First-principles data

We ran r2SCAN+SOC on Nb2Ta4Si2C7P (P3m1, no. 156) (far pair) (remark: doubtful: it includes the strain energy of another functional's geometry) and found that its energy of the pair relative to the two isolated defects is -1.184 eV.
We ran r2SCAN-L on zinc incorporated on the mercury sublattice (site 1 of 2) in AlHg2LiSe4 (I-4, no. 82) (1 in 10) (remark: doubtful: it includes the strain energy of another functional's geometry) and found that its substitutional energy is -1.20 eV.
We ran DFT-PBEsol on a neutral platinum antisite on the copper site (site 2 of 3) in Cu5AuPt6 (Immm, no. 71) (36-atom cell) and found that its density of states within about 0.4 eV of the Fermi energy is 1.004 states/eV per atom.
When a 2D sheet of GeBi2S4 (R-3m, no. 166) (1 layer) is calculated with DFT (LDA), the directionally averaged hole effective mass (harmonic mean) is 0.882 m_0.
We ran SevenNet-l3i5 (machine-learned potential) on BaAl2O4 (Ama2) and found that its bulk modulus B is 84 GPa.
We ran DFT-PBEsol on InTi3 (Pm-3m, no. 221) and found that its density of states within about 0.4 eV of the Fermi energy is 1.284 states/eV per atom.
We ran vdW-DF-C09 on the (100) surface of ScGeO (P4/nmm) (3.7 Å film) (remark: doubtful) and found that its workfunction is 3.98 eV.
We ran optB88-vdW on Ir2Zr2La (I4/mmm, no. 139) and found that its density of states within about 0.2 eV of the Fermi energy is 0.754 states/eV per atom.
When arsenic incorporated on the silicon sublattice (site 5 of 13) in Sn3Si13 (Cm, no. 8) (1 in 26) is calculated with MS2 (remark: doubtful: it includes the strain energy of another functional's geometry), the substitutional energy is 0.61 eV.
We ran DFT-HSE06 on a neutral missing cadmium atom (site 4 of 6) in Cd2SeTe (Pm, no. 6) (24-atom cell, from the pure elements) (remark: doubtful: it includes the strain energy of another functional's geometry) and found that its formation energy is 3.89 eV.
We ran DFT (LDA) on antimony incorporated on the selenium sublattice in Ba3SeF3 (R-3, no. 148) (1 in 4) (remark: doubtful: the moment doesn't fit the electron count, so bands are partly filled on this k-mesh) and found that its total magnetization of the cell is 0.857 μ_B and its max. atomic spin moment ms is 0.097 μ_B.
We ran DFT-r2SCAN on oxygen incorporated on the nitrogen sublattice in willemite-II silicon nitride (1 in 16) and found that its a is 6.459 Å, its average nearest-neighbor distance at the 3-coordinate dopant site is 1.818 Å and its atomic volume change ΔΩ/Ω0 is 0.823 %.